Computed values

We ran r²SCAN on one H trapped in an O vacancy in amorphous InGaZnO4 (Zn–H–In bridge in charge state +1, Zn–H 1.57 Å, H–In 2.25 Å, min. H···O separation 2.48 Å) (remark: a learned potential made the glass; this method's wavenumbers just missed their lab check) and found that its highest harmonic wavenumber of H is 1749 cm-1 and its Bader charge of H is -0.40 e.